First-principles data

Q: What does the study of doping limits (r²SCAN, against HSE06's band edges) give for beta-gallium nitride?
A: The n-type Fermi-level limit below E$_{C}$ is -1.51 eV, the lowest Fermi level attainable by p-type doping, referenced to the VBM is 0.10 eV and the lesser of the p-type doping limit above E$_{V}$ and the n-type doping limit below E$_{C}$ is -1.51 eV.

Q: What does r²SCAN+rVV10 give for a neutral Te vacancy in Sb3Te (Cmcm) (Te-rich)?
A: The formation energy is 0.90 eV.